r²SCAN gives CaGa2S4 (Cccm) an E_f of -1.30 eV atom⁻¹. r2SCAN, averaged at 300 K gives CaAs2O6 (P-31m, no. 162) an average effective mass of holes of 5.92 m₀. r²SCAN gives CaAuAsO4 (Cmcm, no. 63) a calculated minimum direct band gap of 2.25 eV. r2SCAN, for the best-conducting or the mean polarisation predicts that SrAu (Pm-3m, no. 221) has a threshold energy for interband transitions to give ε″ = 1 (most conductive or averaged polarisation) of 0.50 eV. r2SCAN+rVV10 with independent particles and HSE06's gap, at long wavelengths gives silicon(IV) selenide (SiSe2) (I-42d, no. 122) (gap: HSE06, wavelength: 589, thickness: 500) an independent-particle refractive index in the long-wavelength limit of 2.50 and a static birefringence Δn (IPA) of 0.086. GGA-PBEsol gives LiIr2Ge (Fm-3m, no. 225) an electron-phonon resistivity at room temperature along the direction of highest conductivity of 2.91 μΩ cm, a ratio of the resistivity along the least conductive direction to that along the most conductive of 1.00, a phonon contribution to the electrical resistivity at 77 K (Ziman formula) of 0.48 μΩ cm, a phonon-limited temperature coefficient of resistivity α (300 K) of 0.367 % per K, a Drude transport lifetime τtr at room temperature of 32.1 fs and a Drude plasma frequency ωp from PBEsol of 7.24 eV. r2SCAN+rVV10 predicts that InBr (Cmcm) has a lowest optical phonon frequency at Γ of 22 cm⁻¹, a frequency of the highest optical mode at the Γ point (LO–TO splitting included) of 141 cm⁻¹ and an average frequency of the IR-active modes of 44 cm⁻¹. anisotropic Eliashberg theory in r2SCAN gives CuIn (P6/mmm, no. 191) an anisotropic Eliashberg Tc (r2SCAN) of 0.0 K. r²SCAN predicts that SiO2 (Pna21) has a net magnetization of 0.00 μ_B/atom. G₀W₀@r2SCAN (with r2SCAN's spin-orbit coupling added) gives CsRbBr5Cl (Pmn21, no. 31) a calculated minimum direct band gap (G0W0+SOC) of 4.69 eV and a lowest direct bandgap relative to the fundamental bandgap (one-shot GW with spin-orbit interaction) of 0.09 eV. Boltzmann equation in r2SCAN predicts that Ce2ON2 (P-3m1, no. 164) has an average κL at room temperature (BTE, r2SCAN) of 4.63 W/(m K). r2SCAN+rVV10 gives NaPa3O8 (Cmmm, no. 65) an E_f of -3.75 eV atom⁻¹. PET-OMat, Reuss's bound at 300 K (on a structure that the potential relaxed and DFT didn't) gives BeSi2As2 (I41/amd) a Reuss bulk modulus at room temperature from a machine-learning interatomic potential of 74 GPa. r2SCAN+rVV10 gives La2Sb (I4/mmm, no. 139) (remark: the magnetic order is undecided) a highest magnetic moment on any atom of 0.20 Bohr magnetons, a magnetization of 0.10 T, an abs((N_↑ − N_↓)/(N_↑ + N_↓)) at EF of 12 % and an energy of the lowest non-ferromagnetic order relative to the ferromagnetic state of 3 meV per magnetic atom. r2SCAN+rVV10 predicts that AgHg2Te2I (Imm2, no. 44) has a crystallographic density Dx of 7.09 g/cc, a ΔE vs. competing phases of 24 meV/atom and a cohesive energy of 2.04 eV atom⁻¹. HSE gives bismuth(III) chloride (BiCl3) (P6322, no. 182) a calculated energy gap of 3.09 eV.